Computed values

Crystal; Symmetry; Theory; Formation energy [eV/atom]
ScMnSi2; Pbam; DFT (r2SCAN); -0.6